Relaxed structures from a DFT study of the reaction N-WF3(NH2)2* + NH3 → N-WF2(NH2)3* + HF (co-reactant's ligand exchange; following N-H* + WF6 → N-WF5* + HF and then N-WF5* + NH3 → N-WF4(NH2)* + HF and then N-WF4(NH2)* + NH3 → N-WF3(NH2)2* + HF; the grafted W is bonded to one N of the surface; one surface proton has also moved) on β-Si3N4(0001) with 6.0 NH2 and 6.0 NH per nm²

They can include metastable forms, forms that only their symmetry keeps from distorting, and reference structures, such as a clean host or a free molecule. Many lattices were held, and may come from another functional. Learned potentials proposed many of the starting structures, and made any amorphous part.

A slab (5 F, 44 H, 69 N, 45 Si and 1 W atoms), relaxed in r2SCAN+rVV10 with the first 60 atoms held:
164
Lattice="13.1581 0 0 -6.5791 11.3953 0 0 0 25" pbc="T T F"
H 10.907 0.976 6
H 6.859 1.361 6
H 1.971 1.461 6
H 4.328 4.775 6
H 0.28 5.159 6
H 8.55 5.26 6
H -2.251 8.573 6
H 6.859 8.958 6
H 1.971 9.058 6
H 4.546 1.866 6.36
H -0.657 2.727 6.36
H 9.269 3.005 6.359
H -2.033 5.664 6.36
H 5.922 6.525 6.36
H 2.689 6.803 6.359
H 4.546 9.463 6.36
H -0.657 10.323 6.36
H -3.89 10.602 6.359
N 8.772 0 7.197
Si 10.487 0.212 7.197
Si 7.731 1.379 7.197
Si 1.52 2.207 7.197
N -0.203 2.392 7.197
N 4.609 2.426 7.197
N 8.752 2.779 7.197
N 2.193 3.798 7.197
Si 3.908 4.011 7.197
Si 1.152 5.177 7.197
Si 8.099 6.006 7.197
N -1.97 6.225 7.197
N 6.376 6.191 7.197
N 2.173 6.577 7.197
N -4.386 7.597 7.197
Si -2.672 7.809 7.197
Si 7.731 8.975 7.197
Si 1.52 9.804 7.197
N -0.203 9.989 7.197
N 4.609 10.023 7.197
N -4.406 10.375 7.197
N 4.386 0 8.649
N 10.985 1.02 8.649
N 1.97 1.372 8.649
N 6.783 1.406 8.649
Si 5.059 1.591 8.649
Si -1.152 2.42 8.649
Si 9.251 3.586 8.649
N -2.193 3.799 8.649
N 4.406 4.818 8.649
N 0.203 5.205 8.649
N 8.549 5.171 8.649
Si -1.52 5.389 8.649
Si 5.427 6.218 8.649
Si 2.672 7.384 8.649
N 4.386 7.597 8.649
N -2.173 8.617 8.649
N 1.97 8.969 8.649
N 6.782 9.003 8.649
Si 5.059 9.188 8.649
Si -1.152 10.017 8.649
Si -3.908 11.183 8.649
N 8.774 0.001 10.121
Si 10.491 0.191 10.091
Si 7.737 1.39 10.106
Si 1.517 2.209 10.099
N -0.213 2.409 10.099
N 4.614 2.41 10.097
N 8.762 2.793 10.099
N 2.195 3.796 10.127
Si 3.918 3.998 10.102
Si 1.161 5.187 10.099
Si 8.081 6.008 10.104
N -1.959 6.217 10.09
N 6.356 6.186 10.096
N 2.176 6.589 10.097
N 8.77 7.597 10.124
Si -2.669 7.802 10.102
Si 7.735 8.984 10.104
Si 1.505 9.804 10.104
N -0.219 9.991 10.094
N 4.617 10.007 10.093
N -4.402 10.39 10.092
N 11.009 1.001 11.54
Si -1.211 2.428 11.501
N 4.387 0 11.645
N 1.935 1.364 11.56
N 6.798 1.424 11.56
Si 5.08 1.585 11.56
Si 9.227 3.612 11.564
N -2.203 3.815 11.641
N 4.4 4.799 11.558
N 0.21 5.187 11.553
N 8.524 5.183 11.56
Si -1.508 5.405 11.553
Si 5.411 6.202 11.561
Si 2.66 7.405 11.56
N 4.38 7.59 11.644
N -2.174 8.604 11.553
N 1.948 8.973 11.554
N 6.792 9.014 11.554
Si 5.074 9.174 11.555
Si -1.16 10.003 11.56
Si -3.907 11.182 11.556
N 4.549 2.452 12.933
N 8.755 2.726 12.939
N 6.41 6.207 12.944
N -2.021 6.261 12.933
N 2.148 6.54 12.946
N -0.157 10.003 12.94
N 4.563 10.046 12.923
N -4.41 10.32 12.936
Si 10.463 0.208 12.993
Si 7.726 1.364 13.033
Si 1.607 2.193 13.029
N -0.202 2.427 13
Si 3.893 4.027 13.025
Si 1.138 5.178 13.02
Si 8.106 6.01 13.035
Si -2.693 7.834 13.021
Si 7.708 8.961 13.031
Si 1.539 9.801 13.03
N 8.77 0 13.122
N 2.172 3.797 13.153
N 8.762 7.601 13.167
H -0.394 3.308 13.534
H -0.657 1.716 13.624
H -2.464 5.626 13.602
H 6.062 6.872 13.636
H 4.187 9.424 13.64
H -3.653 10.266 13.621
H -0.502 10.658 13.643
H 4.259 1.828 13.684
H 9.397 2.829 13.721
H 2.88 6.531 13.657
N 11.04 1.025 14.374
N 2.015 1.35 14.448
N 4.299 4.919 14.435
N 0.096 4.998 14.371
N 8.69 5.211 14.433
N -2.263 8.736 14.423
N 6.72 8.894 14.436
N 2.121 9.03 14.447
H 1.752 0.374 14.507
N 6.765 1.278 14.456
H -0.622 5.685 14.55
H 5.273 5.129 14.604
H -1.287 8.929 14.597
H 6.164 2.06 14.675
H 8.422 4.273 14.689
H 1.782 8.118 14.711
H 6.108 9.668 14.66
H 0.453 4.588 15.223
H 7.299 1 15.275
H 1.79 1.832 15.311
H 3.831 4.632 15.285
H 8.834 5.777 15.257
H -2.745 8.478 15.274
H 7.196 8.581 15.272
H 2.241 9.639 15.25
F 9.966 2.92 15.958
W 11.051 1.37 16.134
F -0.577 2.491 16.088
F 9.499 0.319 16.41
F 5.592 11.319 16.576
F 10.928 1.691 18.023

A slab (5 F, 44 H, 69 N, 45 Si and 1 W atoms), relaxed in r2SCAN+rVV10 with the first 60 atoms held:
164
Lattice="13.1581 0 0 -6.5791 11.3953 0 0 0 25" pbc="T T F"
H 10.907 0.976 6
H 6.859 1.361 6
H 1.971 1.461 6
H 4.328 4.775 6
H 0.28 5.159 6
H 8.55 5.26 6
H -2.251 8.573 6
H 6.859 8.958 6
H 1.971 9.058 6
H 4.546 1.866 6.36
H -0.657 2.727 6.36
H 9.268 3.005 6.359
H -2.033 5.664 6.36
H 5.922 6.525 6.36
H 2.69 6.803 6.359
H 4.546 9.463 6.36
H -0.657 10.323 6.36
H -3.89 10.602 6.359
N 8.772 0 7.197
Si 10.487 0.212 7.197
Si 7.731 1.378 7.197
Si 1.52 2.207 7.197
N -0.203 2.392 7.197
N 4.609 2.426 7.197
N 8.752 2.779 7.197
N 2.193 3.798 7.197
Si 3.908 4.011 7.197
Si 1.152 5.177 7.197
Si 8.099 6.006 7.197
N -1.97 6.225 7.197
N 6.376 6.19 7.197
N 2.173 6.577 7.197
N -4.386 7.597 7.197
Si -2.672 7.809 7.197
Si 7.731 8.975 7.197
Si 1.52 9.804 7.197
N -0.203 9.989 7.197
N 4.609 10.023 7.197
N -4.406 10.375 7.197
N 4.386 0 8.649
N 10.985 1.02 8.649
N 1.97 1.372 8.649
N 6.782 1.406 8.649
Si 5.059 1.591 8.649
Si -1.152 2.42 8.649
Si 9.251 3.586 8.649
N -2.193 3.798 8.649
N 4.406 4.818 8.649
N 0.203 5.205 8.649
N 8.549 5.171 8.649
Si -1.52 5.39 8.649
Si 5.427 6.218 8.649
Si 2.672 7.384 8.649
N 4.386 7.597 8.649
N -2.173 8.617 8.649
N 1.97 8.969 8.649
N 6.782 9.003 8.649
Si 5.059 9.188 8.649
Si -1.152 10.017 8.649
Si -3.908 11.183 8.649
N 8.773 0.003 10.128
Si 10.487 0.209 10.099
Si 7.737 1.393 10.103
Si 1.509 2.207 10.104
N -0.218 2.388 10.092
N 4.623 2.411 10.097
N 8.764 2.79 10.097
N 2.194 3.797 10.124
Si 3.915 3.995 10.105
Si 1.156 5.183 10.102
Si 8.086 6.006 10.106
N -1.964 6.21 10.094
N 6.358 6.192 10.1
N 2.174 6.59 10.091
N -4.388 7.598 10.121
Si -2.664 7.797 10.105
Si 7.747 8.99 10.092
Si 1.507 9.807 10.099
N -0.215 9.985 10.097
N 4.6 10.007 10.1
N -4.396 10.391 10.093
N 6.787 9.033 11.541
Si 5.082 9.132 11.502
N 11.009 0.994 11.56
N 1.956 1.375 11.554
N 6.802 1.411 11.558
Si 5.081 1.585 11.561
Si -1.152 2.421 11.556
Si 9.245 3.607 11.56
N -2.194 3.799 11.645
N 4.407 4.791 11.56
N 0.214 5.211 11.552
N 8.526 5.175 11.56
Si -1.504 5.39 11.56
Si 5.416 6.185 11.565
Si 2.652 7.387 11.554
N 4.377 7.58 11.643
N -2.166 8.596 11.554
N 1.982 8.984 11.553
Si -1.164 9.997 11.561
Si -3.904 11.203 11.555
N -2.184 11.393 11.644
N -0.154 2.417 12.936
N 4.578 2.448 12.944
N 8.76 2.713 12.933
N 6.42 6.219 12.94
N -2.005 6.258 12.94
N 2.166 6.515 12.933
N -0.159 9.984 12.946
N -4.401 10.323 12.923
Si 10.454 0.296 13.028
Si 7.724 1.357 13.025
Si 1.544 2.195 13.031
Si 3.9 4.015 13.035
Si 1.14 5.146 13.021
Si 8.114 6.008 13.034
Si -2.679 7.827 13.03
Si 7.747 8.957 12.993
Si 1.526 9.792 13.021
N 4.579 10.008 13
N -4.385 7.594 13.122
N 2.194 3.788 13.167
N 2.204 11.378 13.153
H 3.914 9.4 13.535
H 4.177 1.814 13.637
H -0.484 3.101 13.62
H -2.401 5.631 13.643
H 2.936 6.449 13.603
H 5.422 9.974 13.623
H -3.676 10.311 13.641
H 9.445 2.773 13.684
H 6.01 6.725 13.722
H -0.518 10.621 13.658
N 10.98 1.072 14.448
N 6.749 1.263 14.435
N 2.096 1.372 14.436
N 4.299 4.918 14.435
N 0.144 5.066 14.422
N -2.303 8.717 14.448
N 2.202 8.98 14.373
N 6.753 9.048 14.376
H 11.956 1.336 14.503
N 8.669 5.218 14.455
H 6.081 2.001 14.606
H -0.512 5.814 14.597
H 1.966 8.016 14.556
H 1.732 0.455 14.659
H 8.292 4.306 14.673
H 5.242 5.161 14.694
H -1.342 8.876 14.713
H 2.383 9.497 15.223
H 10.681 0.634 15.311
H 7.231 0.998 15.284
H 2.129 1.941 15.273
H 0.608 4.778 15.273
H 3.733 4.762 15.258
H 8.643 5.817 15.275
H -2.89 8.516 15.25
F 5.631 7.174 15.95
W 6.443 8.882 16.135
F 4.711 9.658 16.084
F 8.123 8.052 16.414
F -6.015 10.569 16.587
F 6.215 8.606 18.021

A slab (5 F, 44 H, 69 N, 45 Si and 1 W atoms), relaxed in r2SCAN+rVV10 with the first 60 atoms held:
164
Lattice="13.1581 0 0 -6.5791 11.3953 0 0 0 25" pbc="T T F"
H 10.907 0.976 6
H 6.859 1.361 6
H 1.971 1.461 6
H 4.328 4.775 6
H 0.28 5.159 6
H 8.55 5.26 6
H -2.251 8.573 6
H 6.859 8.958 6
H 1.971 9.058 6
H 4.546 1.866 6.36
H -0.657 2.727 6.36
H 9.269 3.005 6.359
H -2.033 5.664 6.36
H 5.922 6.525 6.36
H 2.689 6.803 6.359
H 4.546 9.463 6.36
H -0.657 10.323 6.36
H -3.89 10.602 6.359
N 8.772 0 7.197
Si 10.487 0.212 7.197
Si 7.731 1.379 7.197
Si 1.52 2.207 7.197
N -0.203 2.392 7.197
N 4.609 2.426 7.197
N 8.752 2.779 7.197
N 2.193 3.798 7.197
Si 3.908 4.011 7.197
Si 1.152 5.177 7.197
Si 8.099 6.006 7.197
N -1.97 6.225 7.197
N 6.376 6.191 7.197
N 2.173 6.577 7.197
N -4.386 7.597 7.197
Si -2.672 7.809 7.197
Si 7.731 8.975 7.197
Si 1.52 9.804 7.197
N -0.203 9.989 7.197
N 4.609 10.023 7.197
N -4.406 10.375 7.197
N 4.386 0 8.649
N 10.985 1.02 8.649
N 1.97 1.372 8.649
N 6.783 1.406 8.649
Si 5.059 1.591 8.649
Si -1.152 2.42 8.649
Si 9.251 3.586 8.649
N -2.193 3.799 8.649
N 4.406 4.818 8.649
N 0.203 5.205 8.649
N 8.549 5.171 8.649
Si -1.52 5.389 8.649
Si 5.427 6.218 8.649
Si 2.672 7.384 8.649
N 4.386 7.597 8.649
N -2.173 8.617 8.649
N 1.97 8.969 8.649
N 6.782 9.003 8.649
Si 5.059 9.188 8.649
Si -1.152 10.017 8.649
Si -3.908 11.183 8.649
Si 10.494 0.201 10.106
Si 7.738 1.391 10.104
Si 1.504 2.205 10.102
N -0.22 2.397 10.097
N 4.619 2.418 10.097
N 8.762 2.791 10.094
N 2.19 3.798 10.127
Si 3.911 3.998 10.099
Si 1.155 5.179 10.099
Si 8.092 6.007 10.102
N -1.96 6.214 10.092
N 6.364 6.185 10.09
N 2.192 6.577 10.099
N -4.385 7.599 10.124
Si -2.666 7.801 10.104
Si 7.741 8.99 10.104
Si 1.499 9.811 10.092
N -0.221 9.991 10.093
N 4.617 10.007 10.099
N -4.399 10.395 10.096
N 2.193 11.393 10.121
Si 2.709 7.431 11.502
N 1.942 8.958 11.54
N 4.384 0.01 11.644
N 10.994 0.997 11.56
N 1.955 1.386 11.558
N 6.797 1.423 11.555
Si 5.084 1.591 11.561
Si -1.167 2.404 11.56
Si 9.242 3.599 11.56
N 10.964 3.797 11.645
N 4.386 4.822 11.552
N 0.213 5.238 11.559
N 8.539 5.177 11.552
Si -1.522 5.388 11.555
Si 5.435 6.2 11.553
N 4.405 7.597 11.642
N -2.169 8.603 11.554
N 6.806 9.02 11.56
Si 5.094 9.195 11.564
Si -1.171 10.011 11.555
Si -3.913 11.204 11.561
N -0.151 2.431 12.934
N 4.591 2.468 12.947
N 8.742 2.731 12.939
N 6.433 6.216 12.933
N -2.016 6.255 12.935
N -0.16 10.019 12.923
N 4.563 10.046 12.939
N -4.407 10.337 12.944
Si 10.477 0.224 13.033
Si 7.72 1.363 13.03
Si 1.541 2.212 13.025
Si 3.914 4.022 13.019
Si 1.095 5.108 13.028
Si 8.132 6.012 13.021
N 2.201 6.558 13
Si -2.672 7.835 13.031
Si 7.731 8.967 13.035
Si 1.528 9.827 12.993
N 8.774 0.001 13.122
N 2.201 3.817 13.152
N -4.377 7.603 13.167
H 3.06 6.284 13.535
H 9.484 2.7 13.641
H -2.442 5.627 13.62
H 6.106 6.918 13.601
H 1.811 7.307 13.622
H -3.655 10.303 13.635
H -0.511 10.653 13.641
H 4.218 1.838 13.658
H -0.545 2.997 13.683
H 4.328 9.437 13.721
N 6.762 1.246 14.449
N 2.113 1.414 14.434
N 4.278 5.017 14.37
N 0.159 5.174 14.447
N 8.7 5.188 14.421
N -2.235 8.722 14.437
N 1.945 8.916 14.372
N 6.748 8.859 14.433
N 10.883 1.1 14.455
H 5.232 5.295 14.549
H -0.553 5.89 14.508
H 1.812 0.463 14.599
H 8.38 4.245 14.594
H 11.861 1.232 14.673
H 6.144 1.997 14.714
H -1.259 8.866 14.66
H 6.065 9.554 14.691
H 3.746 4.906 15.222
H 7.23 0.836 15.251
H 10.377 0.775 15.274
H 2.093 1.96 15.285
H 0.69 5.126 15.309
H 8.715 5.733 15.273
H 7.167 8.45 15.256
H -2.744 8.465 15.273
F 4.133 8.874 15.943
F 2.434 6.847 16.09
W 2.247 8.734 16.132
F 2.133 10.608 16.393
F 0.437 8.505 16.59
F 2.603 8.694 18.017

A slab (4 F, 46 H, 70 N, 45 Si and 1 W atoms), relaxed in r2SCAN+rVV10 with the first 60 atoms held:
166
Lattice="13.1581 0 0 -6.5791 11.3953 0 0 0 25" pbc="T T F"
H 10.907 0.976 6
H 6.859 1.361 6
H 1.971 1.461 6
H 4.328 4.775 6
H 0.28 5.159 6
H 8.55 5.26 6
H -2.251 8.573 6
H 6.859 8.958 6
H 1.971 9.058 6
H 4.546 1.866 6.36
H -0.657 2.727 6.36
H 9.269 3.005 6.359
H -2.033 5.664 6.36
H 5.922 6.525 6.36
H 2.689 6.803 6.359
H 4.546 9.463 6.36
H -0.657 10.323 6.36
H -3.89 10.602 6.359
N 8.772 0 7.197
Si 10.487 0.212 7.197
Si 7.731 1.379 7.197
Si 1.52 2.207 7.197
N -0.203 2.392 7.197
N 4.609 2.426 7.197
N 8.752 2.779 7.197
N 2.193 3.798 7.197
Si 3.908 4.011 7.197
Si 1.152 5.177 7.197
Si 8.099 6.006 7.197
N -1.97 6.225 7.197
N 6.376 6.191 7.197
N 2.173 6.577 7.197
N -4.386 7.597 7.197
Si -2.672 7.809 7.197
Si 7.731 8.975 7.197
Si 1.52 9.804 7.197
N -0.203 9.989 7.197
N 4.609 10.023 7.197
N -4.406 10.375 7.197
N 4.386 0 8.649
N 10.985 1.02 8.649
N 1.97 1.372 8.649
N 6.783 1.406 8.649
Si 5.059 1.591 8.649
Si -1.152 2.42 8.649
Si 9.251 3.586 8.649
N -2.193 3.799 8.649
N 4.406 4.818 8.649
N 0.203 5.205 8.649
N 8.549 5.171 8.649
Si -1.52 5.389 8.649
Si 5.427 6.218 8.649
Si 2.672 7.384 8.649
N 4.386 7.597 8.649
N -2.173 8.617 8.649
N 1.97 8.969 8.649
N 6.782 9.003 8.649
Si 5.059 9.188 8.649
Si -1.152 10.017 8.649
Si -3.908 11.183 8.649
Si 10.496 0.2 10.108
Si 7.738 1.392 10.106
Si 1.504 2.205 10.102
N -0.221 2.394 10.096
N 4.622 2.418 10.096
N 8.762 2.791 10.094
N 2.19 3.798 10.124
Si 3.912 3.998 10.1
Si 1.154 5.179 10.098
Si 8.091 6.008 10.102
N -1.964 6.214 10.089
N 6.364 6.186 10.09
N 2.19 6.579 10.097
N -4.386 7.599 10.126
Si -2.667 7.802 10.104
Si 7.741 8.991 10.106
Si 1.499 9.81 10.095
N -0.22 9.992 10.093
N 4.618 10.007 10.099
N -4.398 10.394 10.096
N 2.194 11.393 10.135
Si 2.708 7.431 11.5
N 1.942 8.961 11.547
N 4.385 0.01 11.643
N 10.995 0.994 11.566
N 1.953 1.385 11.556
N 6.8 1.422 11.559
Si 5.083 1.592 11.56
Si -1.166 2.406 11.56
Si 9.242 3.6 11.56
N 10.963 3.797 11.642
N 4.389 4.82 11.551
N 0.209 5.237 11.553
N 8.535 5.176 11.553
Si -1.523 5.388 11.551
Si 5.434 6.199 11.553
N 4.405 7.596 11.637
N -2.168 8.604 11.554
N 6.805 9.026 11.562
Si 5.093 9.192 11.564
Si -1.17 10.011 11.554
Si -3.912 11.205 11.56
N -0.147 2.445 12.931
N 4.58 2.469 12.94
N 8.752 2.722 12.938
N 6.434 6.221 12.931
N -2.025 6.253 12.929
N -0.158 10.022 12.921
N 4.546 10.034 12.94
N -4.406 10.339 12.944
Si 10.482 0.22 13.039
Si 7.718 1.365 13.036
Si 1.546 2.217 13.021
Si 3.913 4.029 13.024
Si 1.091 5.107 13.023
Si 8.13 6.016 13.021
N 2.202 6.55 12.986
Si -2.673 7.835 13.031
Si 7.731 8.971 13.039
Si 1.527 9.817 13.01
N 2.201 3.82 13.142
N 8.773 -0.001 13.188
N -4.378 7.607 13.169
H 3.063 6.279 13.519
H 4.192 1.841 13.645
H 9.491 2.701 13.642
H -2.45 5.625 13.615
H 6.097 6.913 13.605
H 1.813 7.292 13.617
H -3.659 10.315 13.641
H -0.53 10.63 13.65
H -0.516 3.056 13.659
H 4.281 9.408 13.699
N 10.949 1.106 14.439
N 6.72 1.299 14.432
N 2.116 1.425 14.434
N 4.281 5.001 14.377
N 0.147 5.167 14.436
N 8.698 5.187 14.42
N -2.226 8.715 14.44
N 1.948 8.881 14.371
N 6.755 8.876 14.436
H 11.937 1.302 14.534
H -0.576 5.875 14.467
H 1.806 0.481 14.618
H 6.079 2.053 14.624
H 8.367 4.248 14.592
H 5.219 5.316 14.568
H -1.246 8.811 14.676
H 6.037 9.539 14.676
H 3.682 5.038 15.191
H 10.594 0.716 15.305
H 7.103 0.905 15.28
H 2.107 1.99 15.274
H 0.703 5.214 15.285
H 8.714 5.732 15.272
H 7.124 8.42 15.256
H -2.746 8.455 15.269
F 4.154 8.258 15.821
H 2.196 11.12 15.767
F 2.316 6.527 15.981
W 2.273 8.483 16.091
F 0.457 8.168 16.536
N 2.325 10.401 16.466
H 2.486 10.758 17.399
F 2.651 8.446 17.979

A slab (4 F, 46 H, 70 N, 45 Si and 1 W atoms), relaxed in r2SCAN+rVV10 with the first 60 atoms held:
166
Lattice="13.1581 0 0 -6.5791 11.3953 0 0 0 25" pbc="T T F"
H 10.907 0.976 6
H 6.859 1.361 6
H 1.971 1.461 6
H 4.328 4.775 6
H 0.28 5.159 6
H 8.55 5.26 6
H -2.251 8.573 6
H 6.859 8.958 6
H 1.971 9.058 6
H 4.546 1.866 6.36
H -0.657 2.727 6.36
H 9.269 3.005 6.359
H -2.033 5.664 6.36
H 5.922 6.525 6.36
H 2.689 6.803 6.359
H 4.546 9.463 6.36
H -0.657 10.323 6.36
H -3.89 10.602 6.359
N 8.772 0 7.197
Si 10.487 0.212 7.197
Si 7.731 1.379 7.197
Si 1.52 2.207 7.197
N -0.203 2.392 7.197
N 4.609 2.426 7.197
N 8.752 2.779 7.197
N 2.193 3.798 7.197
Si 3.908 4.011 7.197
Si 1.152 5.177 7.197
Si 8.099 6.006 7.197
N -1.97 6.225 7.197
N 6.376 6.191 7.197
N 2.173 6.577 7.197
N -4.386 7.597 7.197
Si -2.672 7.809 7.197
Si 7.731 8.975 7.197
Si 1.52 9.804 7.197
N -0.203 9.989 7.197
N 4.609 10.023 7.197
N -4.406 10.375 7.197
N 4.386 0 8.649
N 10.985 1.02 8.649
N 1.97 1.372 8.649
N 6.783 1.406 8.649
Si 5.059 1.591 8.649
Si -1.152 2.42 8.649
Si 9.251 3.586 8.649
N -2.193 3.799 8.649
N 4.406 4.818 8.649
N 0.203 5.205 8.649
N 8.549 5.171 8.649
Si -1.52 5.389 8.649
Si 5.427 6.218 8.649
Si 2.672 7.384 8.649
N 4.386 7.597 8.649
N -2.173 8.617 8.649
N 1.97 8.969 8.649
N 6.782 9.003 8.649
Si 5.059 9.188 8.649
Si -1.152 10.017 8.649
Si -3.908 11.183 8.649
Si 10.494 0.2 10.102
Si 7.74 1.385 10.101
Si 1.504 2.206 10.101
N -0.222 2.397 10.097
N 4.621 2.418 10.094
N 8.758 2.792 10.096
N 2.187 3.799 10.122
Si 3.909 3.998 10.103
Si 1.153 5.181 10.097
Si 8.089 6.013 10.1
N -1.964 6.214 10.09
N 6.361 6.184 10.094
N 2.187 6.583 10.1
N -4.385 7.6 10.119
Si -2.667 7.802 10.104
Si 7.74 8.99 10.108
Si 1.501 9.807 10.101
N -0.219 9.982 10.096
N 4.62 10.009 10.098
N -4.397 10.391 10.093
N 2.195 11.389 10.123
N 1.962 1.382 11.549
N 6.801 1.405 11.55
Si 5.086 1.579 11.548
Si 2.708 7.439 11.499
N 10.98 1.007 11.553
Si -1.171 2.407 11.558
Si 9.234 3.612 11.552
N 4.377 4.817 11.562
N 0.208 5.237 11.553
N 8.532 5.191 11.556
Si -1.526 5.392 11.553
Si 5.42 6.197 11.551
N 4.402 7.602 11.633
N -2.167 8.597 11.558
N 1.943 8.965 11.564
N 6.811 9.016 11.567
Si 5.102 9.199 11.563
Si -1.16 9.998 11.564
Si -3.904 11.202 11.552
N -2.185 11.392 11.638
N 10.958 3.801 11.651
N -0.143 2.434 12.925
N 4.597 2.449 12.926
N 8.705 2.751 12.926
N 6.411 6.211 12.938
N -2.036 6.255 12.933
N -0.149 9.998 12.942
N 4.571 10.064 12.929
N -4.404 10.347 12.932
Si 10.472 0.228 13.028
Si 7.707 1.368 13.031
Si 1.551 2.202 13.019
Si 3.923 4.001 13.041
Si 1.094 5.081 13.017
Si 8.107 6.025 13.022
N 2.191 6.548 12.989
Si -2.691 7.838 13.032
Si 1.546 9.825 13.04
N 2.206 3.805 13.136
Si 7.735 8.987 13.059
N 8.77 0.018 13.152
N 8.764 7.605 13.161
H 3.044 6.335 13.537
H -2.447 5.62 13.618
H 1.755 7.267 13.599
H 4.25 1.825 13.654
H -0.501 3.047 13.658
H 9.281 2.975 13.728
H 5.961 6.742 13.68
H 4.411 9.447 13.722
H -3.68 10.352 13.65
H -0.531 10.606 13.665
N 2.111 1.413 14.435
N 0.127 5.128 14.418
N 8.637 5.195 14.449
H -0.595 5.838 14.433
N -2.256 8.717 14.44
N 2.015 8.949 14.438
N 10.979 0.953 14.503
N 6.757 1.295 14.455
N 4.329 4.806 14.472
N 6.908 9.118 14.547
H 1.801 0.475 14.644
H 11.946 1.241 14.571
H 6.261 9.889 14.649
H 6.111 2.031 14.697
H 8.131 4.358 14.705
H 5.252 5.153 14.669
H -1.285 8.838 14.692
H 10.384 1.62 14.975
F 4.312 7.676 14.954
H 6.521 8.32 15.031
H 3.653 5.106 15.163
H 7.175 0.863 15.268
H 2.156 1.987 15.267
H 0.681 5.185 15.268
H 8.714 5.805 15.255
H -2.829 8.544 15.256
F 2.286 6.425 15.808
H 3.664 10.857 15.798
W 2.754 8.335 15.958
N 3.576 10.026 16.382
F 1.224 8.44 17.036
H 4.178 10.07 17.196
F 3.78 7.796 17.509

A slab (4 F, 46 H, 70 N, 45 Si and 1 W atoms), relaxed in r2SCAN+rVV10 with the first 60 atoms held:
166
Lattice="13.1581 0 0 -6.5791 11.3953 0 0 0 25" pbc="T T F"
H 10.907 0.976 6
H 6.859 1.361 6
H 1.971 1.461 6
H 4.328 4.775 6
H 0.28 5.159 6
H 8.55 5.26 6
H -2.251 8.573 6
H 6.859 8.958 6
H 1.971 9.058 6
H 4.546 1.866 6.36
H -0.657 2.727 6.36
H 9.268 3.005 6.359
H -2.033 5.664 6.36
H 5.922 6.525 6.36
H 2.69 6.803 6.359
H 4.546 9.463 6.36
H -0.657 10.323 6.36
H -3.89 10.602 6.359
N 8.772 0 7.197
Si 10.487 0.212 7.197
Si 7.731 1.378 7.197
Si 1.52 2.207 7.197
N -0.203 2.392 7.197
N 4.609 2.426 7.197
N 8.752 2.779 7.197
N 2.193 3.798 7.197
Si 3.908 4.011 7.197
Si 1.152 5.177 7.197
Si 8.099 6.006 7.197
N -1.97 6.225 7.197
N 6.376 6.19 7.197
N 2.173 6.577 7.197
N -4.386 7.597 7.197
Si -2.672 7.809 7.197
Si 7.731 8.975 7.197
Si 1.52 9.804 7.197
N -0.203 9.989 7.197
N 4.609 10.023 7.197
N -4.406 10.375 7.197
N 4.386 0 8.649
N 10.985 1.02 8.649
N 1.97 1.372 8.649
N 6.782 1.406 8.649
Si 5.059 1.591 8.649
Si -1.152 2.42 8.649
Si 9.251 3.586 8.649
N -2.193 3.798 8.649
N 4.406 4.818 8.649
N 0.203 5.205 8.649
N 8.549 5.171 8.649
Si -1.52 5.39 8.649
Si 5.427 6.218 8.649
Si 2.672 7.384 8.649
N 4.386 7.597 8.649
N -2.173 8.617 8.649
N 1.97 8.969 8.649
N 6.782 9.003 8.649
Si 5.059 9.188 8.649
Si -1.152 10.017 8.649
Si -3.908 11.183 8.649
Si 10.494 0.201 10.105
Si 7.741 1.39 10.103
Si 1.503 2.207 10.1
N -0.22 2.398 10.095
N 4.62 2.419 10.095
N 8.759 2.794 10.095
N 2.188 3.8 10.124
Si 3.91 3.998 10.101
Si 1.153 5.181 10.097
Si 8.09 6.008 10.103
N -1.963 6.214 10.09
N 6.361 6.184 10.094
N 2.189 6.58 10.1
N -4.385 7.597 10.121
Si -2.667 7.802 10.103
Si 7.74 8.987 10.109
Si 1.499 9.808 10.099
N -0.22 9.986 10.096
N 4.617 10.007 10.099
N -4.398 10.391 10.093
N 2.194 11.391 10.126
N 1.96 1.384 11.549
Si 2.708 7.434 11.501
N 4.392 0.003 11.636
N 10.985 1.005 11.555
N 6.801 1.419 11.554
Si 5.086 1.584 11.552
Si -1.171 2.408 11.555
Si 9.237 3.605 11.563
N 10.96 3.801 11.644
N 4.381 4.816 11.559
N 0.208 5.24 11.555
N 8.522 5.179 11.56
Si -1.527 5.391 11.554
Si 5.423 6.199 11.552
N 4.402 7.598 11.633
N -2.167 8.599 11.555
N 1.935 8.958 11.56
N 6.81 9.015 11.567
Si 5.1 9.197 11.564
Si -1.165 10.003 11.561
Si -3.906 11.204 11.55
N -0.146 2.439 12.922
N 4.589 2.451 12.936
N 8.747 2.733 12.945
N 6.411 6.215 12.941
N -2.036 6.255 12.934
N -0.157 10.017 12.941
N 4.56 10.053 12.927
N -4.399 10.349 12.93
Si 10.484 0.229 13.033
Si 7.723 1.368 13.026
Si 1.544 2.203 13.018
Si 3.917 4.005 13.029
Si 1.094 5.088 13.017
Si 8.11 6.019 13.028
N 2.2 6.545 12.993
Si -2.698 7.834 13.024
Si 1.535 9.827 13.022
N 2.202 3.806 13.142
Si 7.736 8.992 13.06
N 8.776 0.007 13.15
N 8.759 7.605 13.156
H 3.059 6.299 13.529
H 4.212 1.823 13.647
H 9.499 2.684 13.636
H -2.481 5.625 13.607
H 1.784 7.274 13.611
H -3.668 10.34 13.642
H -0.505 10.685 13.631
H -0.521 3.034 13.66
H 5.972 6.764 13.676
H 4.479 9.468 13.754
N 10.919 1.137 14.428
N 6.742 1.27 14.441
N 2.107 1.41 14.433
N 4.291 4.903 14.422
N 0.137 5.148 14.422
N 8.675 5.201 14.432
H -0.602 5.84 14.436
N -2.258 8.727 14.427
N 1.985 8.915 14.411
H 11.906 1.323 14.548
H 1.8 0.466 14.624
H 6.113 2.035 14.645
H 8.373 4.251 14.596
H -1.279 8.88 14.621
N 6.924 9.145 14.55
H 5.218 5.215 14.656
H 6.341 9.964 14.673
H 6.468 8.376 15.023
H 3.649 4.997 15.195
F 4.421 7.744 15.155
H 10.556 0.7 15.271
H 7.256 0.993 15.268
H 2.105 1.975 15.273
H 0.668 5.174 15.285
H 8.666 5.748 15.283
H -2.787 8.513 15.262
F 2.279 6.614 15.922
W 2.772 8.471 15.957
F 3.807 10.073 16.014
H 0.414 9.473 16.726
N 1.286 9.077 17.046
F 3.556 8.116 17.692
H 1.336 9.013 18.055
